{"formula": "PbBiS2Br", "sg": "P21/m, monoclinic", "xc": "r2SCAN+rVV10", "NN Bi–S separation [Å]": 2.56, "NN Pb–S separation [Å]": 2.85, "NN Pb–Br separation [Å]": 3.12}
{"formula": "Zr5Ru", "sg": "P4/mmm, tetragonal", "xc": "r2SCAN", "NN Zr–Ru separation [Å]": 2.82, "first-neighbor distance r(Zr–Zr) [Å]": 3.15}